Computed values

WRe in Pm-3m / SCAN / cell volume per atom: 15 Å^3/atom